First-principles data

Formula	Space group	Theory	Remark	Result
leucophane (NaCaBeSi2O6F)	-	r2SCAN	-	gap slope with pressure 54.0 meV/GPa; calculated gap slope with log volume -5.26 eV; calculated least direct gap slope with log volume -5.00 eV; hydrostatic bulk modulus 97.4 GPa
monoclinic NiIrO4	P2/c, no. 13	r2SCAN+U shifted to the HSE06 gap	-	refractive index at 589 nm (at 23° from a) 4.01; refractive index at 589 nm (along b) 3.74; refractive index at 589 nm (at 24° from c) 4.42
tetragonal CaZr2Zn3	P4/mmm, no. 123	r2SCAN	-	interband ε2 (3 eV) 12; interband ε2 (5 eV) 6.1
tetragonal Sc2RuAl4Ge2	I4/mmm, no. 139	r2SCAN	-	quadrupole coupling size (Ru) 13.2 MHz; highest NQR line (Ru) 3.95 MHz; field gradient Vzz (Al) 3.77 ×10²¹ V/m²; field gradient's asymmetry (Al) 1; quadrupole coupling size (Al) 13.4 MHz; highest NQR line (Al) 3.54 MHz
Ba2Pd6SnSi	C2/m	r2SCAN	-	colour CIELAB (L*) 77; colour CIELAB (a*) -1; colour CIELAB (b*) 0.00; colour CIELAB (C*) 1
cubic ordered Cd0.75Zn0.25S	P-43m, no. 215	r2SCAN	-	bulk over shear modulus 3.16; longitudinal sound speed 4.45 km/s; transverse sound speed 2.10 km/s; mean sound speed 2.36 km/s; Debye temperature 244 K; minimum lattice thermal conductivity 0.58 W/(m K)
triclinic RhSnF6	P-1, no. 2	r2SCAN	-	electron density of states mass 2.6 m_e; effective density of conduction states at 300 K 1e+20 per cm³; distance to the next conduction band of its spin 2.75 eV; distance to the conduction bottom of the other spin 0.48 eV; hole mass 5.2 m_e; hole density of states mass 3.5 m_e
hexagonal LuScIn	P6_3/mmc, no. 194	r2SCAN	-	formation energy -0.4 eV per atom
tetragonal PaNiRh2	P4/mmm, no. 123	r2SCAN	-	mean Bader charge (Pa) 1.52 e; mean Bader charge (Ni) -0.22 e; mean Bader charge (Rh) -0.65 e
triclinic C9H7FO	P-1, no. 2	r2SCAN+rVV10	-	mean Bader charge (C) 0.15 e; mean Bader charge (H) 0.08 e; mean Bader charge (O) -1.22 e; mean Bader charge (F) -0.69 e
Y4MgIr	F-43m	r2SCAN	-	field gradient Vzz (Mg) -0.23 ×10²¹ V/m²; field gradient's asymmetry (Mg) 0.00; quadrupole coupling size (Mg) 1.12 MHz; highest NQR line (Mg) 0.335 MHz
monoclinic NaPt(SO4)2	C2/m, no. 12	r2SCAN	-	formation energy -1.3 eV per atom
tetragonal Zr2TaSi2	P4/mbm, no. 127	r2SCAN	metallic, and in good metals electrons carry most of the heat	electronic thermal conductivity by Wiedemann Franz at 300 K 48 W/(m K); bulk over shear modulus 1.43; longitudinal sound speed 6.36 km/s; transverse sound speed 3.83 km/s; mean sound speed 4.23 km/s; Debye temperature 484 K; minimum lattice thermal conductivity 1.2 W/(m K)
tetragonal Yb2NpO6	P4_2/mnm, no. 136	r2SCAN+U	-	net magnetic moment 0.1 μB per atom
monoclinic RbPrSiTe4	P2_1/m, no. 11	r2SCAN+rVV10	-	nearest neighbours (Si–Te) 2.48 Å; nearest neighbours (Pr–Te) 3.21 Å; nearest neighbours (Rb–Te) 3.61 Å
rhombohedral Ti4Co8Ga3Ge	R-3m, no. 166	r2SCAN	-	bulk modulus 182 GPa
monoclinic NH4PO2N2H4	P2_1/c, no. 14	r2SCAN+rVV10	-	distance to the next valence band 0.00 eV
monoclinic Zr2NiAs	P2_1/m, no. 11	r2SCAN	-	mean Bader charge (Zr) 1.47 e; mean Bader charge (Ni) -1.39 e; mean Bader charge (As) -1.55 e
monoclinic C10H14GeN6O4	C2/c, no. 15	r2SCAN+rVV10 shifted to the HSE06 gap	-	onset of direct absorption at 1 per μm 4.03 eV; calculated onset above band gap 0.07 eV; onset of direct absorption at 10 per μm 4.34 eV; direct absorption at 589 nm 0.00 per μm; efficiency of an ideal solar cell 0.5 μm thick by direct absorption 0.0 %
monoclinic Sr2La2MgMnO8	C2/m, no. 12	r2SCAN+U	-	electron density of states mass 2.7 m_e; effective density of conduction states at 300 K 1.1e+20 per cm³; distance to the next conduction band of its spin 0.11 eV; hole mass 2.8 m_e; hole density of states mass 4.0 m_e; effective density of valence states at 300 K 2e+20 per cm³
monoclinic Y4As2PS	P2/m, no. 10	r2SCAN	-	band centre from the Fermi level (filled shells, P 3p) -3.16 eV; electrons per atom (filled shells, S 3p) 4.7; band centre from the Fermi level (filled shells, S 3p) -5.04 eV
orthorhombic Cu2PtSi	Immm, no. 71	r2SCAN	-	resistivity times mean free path along worst axis 16.4 ×10⁻¹⁶ Ω m²
orthorhombic Ba2MnNpS5	Cmc2_1, no. 36	r2SCAN+rVV10 shifted to the HSE06 gap	-	refractive index at long wavelengths 2.35; electronic permittivity 5.53; refractive index at 589 nm 2.54; birefringence at long wavelengths 0.149; birefringence at 589 nm 0.240; onset of direct absorption at 1 per μm 2.33 eV
Y4Ir2InGe4	C2/m	r2SCAN	-	formation energy -0.9 eV per atom